homogeneous gas-phase protolytic reaction between Mo(CH2CHCH2)4 and HCOOH producing Mo(CH2CHCH2)3(HCOO) and CH3CHCH2 by r²SCAN-D4//ωB97X-D3(BJ) (remark: the same calculation in ωB97M-V missed its lab check on transition metals' reaction enthalpies) → reaction enthalpy at 298 K -99.8 kJ/mol
gaseous SeOBr2, name: dibromooxoselenium by binary-encounter-Bethe (BEB) theory on G0W0 levels//ωB97X-D3(BJ) (remark: not checked against measurements) → total electron-impact ionization cross section at 12 eV 0.460 Å², total electron-impact ionization cross section at 15 eV 2.40 Å², total electron-impact ionization cross section at 20 eV 5.67 Å², total electron-impact ionization cross section at 30 eV 9.83 Å², total electron-impact ionization cross section at 50 eV 13.0 Å², total electron-impact ionization cross section at 70 eV 13.5 Å²
GaN (hexagonal, P63mc) with 6.25% F occupancy on the N site (2.7×10²¹ cm⁻³), neutral dopants repeated periodically, r2SCAN lattice constants of the undoped host, site symmetry m (Cs), SOC neglected by DFT (r2SCAN) (remark: not checked against measurements; another form is close in energy, and other methods may prefer it; the conduction band edge is ill-defined) → shift on doping of the lowest level into which the conduction band edge splits -1.951 eV, spectral weight of the lowest level into which the conduction band edge splits 25 %, shift on doping of the second-lowest level into which the conduction band edge splits 0.563 eV, spectral weight of the second-lowest level into which the conduction band edge splits 64 %
(111) surface of germanium with every outermost atom terminated by a single hydrogen atom, etch step (*Ge)GeH2Cl + HF(g) + H2O(g) → *GeH + GeH2ClF(g) + H2O(g) (HF breaking the last Ge-Ge back bond, with H2O as the proton's relay), A_cell = 1.25 nm² by transition-state theory on HSE06-D3(BJ)//r²SCAN+rVV10 (remark: r2SCAN+rVV10 missed its lab check on barriers; a barrierless path may exist) → log10 of the rate constant of crossing the barrier in s⁻¹ (from the adsorbed state, 25 °C) -17.1, log10 of the rate constant of crossing the barrier in s⁻¹ (from the adsorbed state, 250 °C) -5.3, log10 of the rate constant of crossing the barrier in s⁻¹ (from the adsorbed state, 600 °C) 1.0
Ga-Zn-O in the amorphous phase (Ga:Zn at. ratio 1:5), O atom (neighbours Ga at 1.81 Å (which has 4 O), Zn at 1.91 Å (4 O), Zn at 2.01 Å (4 O)), undefected host, quenched structure no. 2, broadening width 1 eV, energies corrected to reproduce the experimental peak in ZnO by r²SCAN with a full core hole (remark: not checked against measurements; a learned potential made the glass) → peak cross-section of the O K-edge absorption (1st of 2 peaks) 1.20 Mb, peak cross-section of the O K-edge absorption (2nd of 2 peaks) 0.38 Mb
Co atom inserted into amorphous Zn2SiO4, ensemble mean over amorphous models, lowest-energy site in each by r²SCAN+rVV10 on r²SCAN geometries (remark: not checked against measurements; a learned potential made the glass; charge or spin leaves the guest in some cells; inside a band) → transition level above valence band (0/-1) 3.22 eV
SrF2(111) slab, reaction SrI* + F* + SiI4(g) → SrI2* + SiFI3(g) at a top Sr atom (originally bonded to 7 F), 1.29 nm² slab cell by rev-vdW-DF2//r²SCAN+rVV10 (remark: not checked against measurements; a state may be metastable) → reaction energy of the ligand's uptake -0.41 eV
paratellurite (TeO2), Re dopant on a Te site (ReTe) by DFT (r2SCAN) (remark: this charge state isn't settled) → distance from the Re atom to its nearest neighbour, O (charge 0) 1.89 Å, displacement of the Re atom from the lattice site (charge 0) 0.20 Å, distance from the Re atom to its nearest neighbour, O (charge -1) 1.74 Å, displacement of the Re atom from the lattice site (charge -1) 0.47 Å, distance from the Re atom to its nearest neighbour, O (charge -2) 1.74 Å, displacement of the Re atom from the lattice site (charge -2) 0.43 Å
the aqueous cleavage of the In-O bond of In(OH)2(H2O)-OIn(OH)2(H2O) (a cluster model of In2O3) by NH2OH (by its O), 3 further explicit waters, etchant at 1 mol/L, a path on which the metal first binds the new group by ωB97M-V/C-PCM//B3LYP-D4 (remark: this method missed its lab check; in ωB97M-V/SMD it lies below a neighboring minimum, so is no barrier from that side; includes the metal's uptake of water; the metal may hold too few waters; forms with a further bridge, which can be much lower, were left out) → Gibbs energy of the third transition state relative to the separated reactants (In-O breaks, 25 °C) -50.0 kJ/mol
tetragonal NbAs (space group I4_1md, No. 109), freestanding 2.95-nm-thick (001)-oriented thin film, asymmetric slab of 20 atomic layers, ordered H adlayer (8.3 atoms/nm²) on the Nb-terminated top surface, 300 K, transport along the higher-conductivity in-plane <100> direction by PBEsol on rescaled r²SCAN geometries (remark: not checked against measurements; functionals differ widely on its moments) → ballistic conductance per width (Fermi level shifted by -0.2 eV) 13.6 G₀/nm, ballistic conductance per width (Fermi level shifted by -0.1 eV) 12.7 G₀/nm, ballistic conductance per width (Fermi level shifted by +0.1 eV) 6.04 G₀/nm, ballistic conductance per width (Fermi level shifted by +0.2 eV) 4.92 G₀/nm
clean Al(111) surface, band of the symmetric C-H stretch of CH3 bonded to Al (one mode per cell) at the reacting site after the step SiMe3* → SiMe2* + Me* (earlier: SiMe3(NMe2) dissociates at its bond to NMe2), 1.1 nm² per periodic cell by rev-vdW-DF2 (remark: such values missed their lab check in r2SCAN+rVV10; the product may have lower forms) → harmonic wavenumber 2904 cm-1
clean Ir(111) surface, band of the antisymmetric Ir-O stretch of O bonded to three Ir (2 modes per cell) at the reacting site after the step OH* → O* + H* (earlier: OH is adsorbed alone), 1.0 nm² per periodic cell by DFT (PBEsol) (remark: the product may have lower forms) → mean length of the stretching bonds 2.042 Å